DFT results

Formula  Space group  System  Method  Remark  Formation energy [eV]
Pb2SSe  R-3m, #166  neutral Se vacancy, 28-atom simulation cell, with respect to the elemental phases  PBE  -  2.20
Ge2NbO8Sc  I-4, #82  neutral O vacancy (site 1 of 2), 24-atom simulation cell, with respect to the elemental phases  PBEsol  -  3.76
HfNi2Si2  I4/mmm, #139  neutral Hf vacancy, 25-atom simulation cell, with respect to the elemental phases  PBE  doubtful: it includes the strain energy of another functional's geometry  3.71
Cr23C6-type B6Ni23  -  neutral B vacancy, B-rich case, periodic cell with 29 atoms  PBE  -  1.78